- Pd2HgCoO4 in C2/m: DFT (LDA) density of states N(E) averaged over approximately EF ± 0.2 eV 0.481 states/eV per atom
- LaNbO4 (lanthanum niobate) in P-4m2: DFT-PBE harmonic mean of the directional hole effective masses 6.668 mₑ